Simulation summary

With transition-state theory on rev-vdW-DF2//r²SCAN+rVV10, we obtain for the reaction [C6H6N]* + HfCl4 → Cl* + [C6H6N]HfCl3 at a full inhibitor layer of aniline (bound by aniline + OH* → C6H6N* + H2O; 4.6 per nm²) on hydroxylated monoclinic HfO2(-111), with 2.3 terminal OH and 2.3 bridging OH per nm² (1.31 nm² cell, gas at 10 Pa) (remark: not checked against measurements; a higher saddle may lie on the way; an unconfirmed saddle; with estimated vibrations) an activation energy of the reaction from the adsorbed state, from the local Arrhenius slope at 250 °C of 2.99 eV, a log10 of the forward rate constant from the adsorbed state (s⁻¹) at 250 °C of -17.6, a decadic logarithm of the reverse reaction rate constant, k in s⁻¹, at 250 °C of -16.1 and a base-10 logarithm of the reactive sticking coefficient, 250 °C of -32.3.